elpasolite Cs<sub>2</sub>KInF<sub>6</sub> (Fm-3m, no. 225) was studied in DFT-r2SCAN, where its shear modulus equals 18 GPa and its Young's modulus equals 47 GPa.
Within DFT-r2SCAN, Ho<sub>3</sub>Cu<sub>2</sub>Ga<sub>4</sub> (P3m1, no. 156) is found to have a shear modulus of 52 GPa and a Young's modulus of 130 GPa.